At the GGA-PBEsol level, B diffusion along the Σ11 (113)[1-10] symmetric tilt grain boundary in bcc Mo (remark: the same calculation in r2SCAN missed its lab check) shows an Arrhenius activation energy for diffusion along [1-10], including any point-defect formation term of 2.06 eV, an Arrhenius activation energy for diffusion along [33-2], including any point-defect formation term of 3.91 eV, an activation energy difference relative to bulk diffusion, along the easiest direction of 0.82 eV and a ΔQ + E_seg for the direction of lowest activation energy, with ΔQ = Qgb − Q_bulk of -2.91 eV.
According to DD-r²SCAN, Fe on Ti's site in rutile TiO2 (P42/mnm) (net spin 5 μB at charge -1 and 4 μB at charge -2) (remark: depends on the cell's size; such values missed their lab check) has an optical ionization energy (vertical) for electron detrapping from charge -2 of 1.53 eV.
At the optB86b-vdW on r²SCAN geometries level, dissolved Ag in Mo3Si (Pm-3n) (rich limits set by the pure elements or spontaneous vacancies, ignoring other compounds) (remark: the same calculation in r2SCAN missed its lab check; this route is in doubt) shows an equilibrium activation energy for diffusion by the Mo vacancy mechanism, relative to its most stable site (Mo-rich limit) of 5.56 eV and a Si-rich equilibrium activation enthalpy of diffusion via V_Mo, with its most stable site as the zero of energy of 3.53 eV.
At the r²SCAN+rVV10 on rev-vdW-DF2 geometries level, an ordered monolayer of the thiol C10H5F17S (R-SH → RS* + ½ H2, R = 1H,1H,2H,2H-perfluorodecyl) on bare TiC(100) (3.57 molecules per nm², 2 per cell) (remark: this kind of calculation missed its lab check; such changes were mostly too negative) shows a work function shift ΔΦ on coating of -0.20 eV.
At the r²SCAN level, an O atom (bonded to 2 Ga and 1 Zn; 3.52 Å from the defect) at interstitial H (charge -1; as a hydroxyl; nearest metals Zn at 2.3 Å, Ga at 2.5 Å, Ga at 3.1 Å, Zn at 3.4 Å and Ga at 3.4 Å) in amorphous Ga-Zn oxide (Ga:Zn = 2:1) (remark: such values missed their lab check; a learned potential made the glass; metals trap two of the electrons) shows an electric quadrupole coupling constant C_Q of the O-17 nucleus of 5.43 MHz and an EFG asymmetry parameter η of 0.19.
At the LDA on r²SCAN+rVV10 geometries level, a free-standing (101) slab of polar orthorhombic (Pca21) Hf0.5Zr0.5O2 with 8 cation layers (P along c, Hf and Zr ordered on alternate planes, F substituted for 3 O per 37 Å² on each face, 2 F per O removed) (remark: not checked against measurements; it may have no barrier to the lower form; only metastable) shows a vacuum level of the positively polarized surface relative to the negatively polarized surface of -1.25 eV.
According to PBEsol on r²SCAN+rVV10 geometries, a free-standing (01-11) film of 6 cation layers cut from hexagonal (P-3m1) La2O3 (indexed on a 3.9 × 3.9 × 6.1 Å cell, 2×1 supercell, 1 O per face each replaced by 2 Cl, per 55 Å² cell) (remark: not checked against measurements) has an E_surf (mean of both faces, relative to the crystal and free HCl and H2O at 0 K) of -0.14 J/m^2, an energy relative to the bulk hexagonal (P-3m1) phase and free HCl and H2O at 0 K of -38.3 meV per cation, an energy of the exchange reaction between the bare film and HCl, evolving H2O, per O replaced by 2 Cl (negative if exothermic) of -2.920 eV and an absolute value of the vacuum-level discontinuity across the film of 0.00 eV.
According to GGA-PBEsol, Ga2Se2Te quintuple layer of α-In2Se3 type (Se-Ga-Te-Ga-Se from the top) (in a form that is polar, but stacked as AbBaC, on its own relaxed lattice) (remark: not checked against measurements; rough, as the gap is nearly or fully closed; the gap closes away from the polar form, so it's sensitive to the k-mesh; the polar form is unstable) has an energy relative to the polar form of -1.26 meV per 5-atom cell.
At the ωB97X-D3(BJ) level, gaseous Pt(MeCp)Me2(NH2) (name: amidodimethyl(methylcyclopentadienyl)platinum) shows a MeCp-Pt-N angle of 124 degrees.
At the r²SCAN level, V_O–H_i in α-quartz GeO2 (charge -1, atom: Ge with 3 O at 1.78 to 1.80 Å and 1 Ge at 2.51 Å, 1.5 Å from the defect) (remark: the vacancy's electrons may be shared out unevenly) shows a Ge Bader charge q (ground state) of 1.79 e and a Ge Bader charge variation ΔQ with respect to the perfect lattice of -0.73 e.
At the harmonic transition-state theory on optB88-vdW//rev-vdW-DF2 level, the reaction Ir(CH2CHCHCH2)(Cp)* → Ir(Cp)* + CH2CHCHCH2* on Ir(211) precovered with 5.5 H per nm² (periodic surface cell of 1.82 square nanometres) (remark: the same calculation in rev-vdW-DF2 missed its lab check on clean surfaces' barriers; may be too fast, as any rise to the separated fragments isn't counted) shows a log10 of the forward rate constant in s⁻¹ at 200 °C of 11.2, a log10 of the forward rate constant in s⁻¹ at 300 °C of 11.6, a log10 of the forward rate constant in s⁻¹ at 400 °C of 11.8 and a log10(sr) at 300 °C, with sr the reactive sticking coefficient without blocking by the layer of 0.0.
At the rev-vdW-DF2 level, inward migration of O at the Si-terminated h-MoSi2(10-11) surface (1.4 O atoms per nm², from the lowest-energy adsorption site to the lowest-energy subsurface site at depth ≤ 2.15 Å) (remark: not checked against measurements; the saddle leads to a state with a displaced host atom) shows an overall energy barrier without zero-point correction of 2.46 eV, a ΔE_ZPE (transition state minus initial state) of -0.04 eV and an attempt frequency ν0 (T = 300 °C) of 8.8e+12 s⁻¹.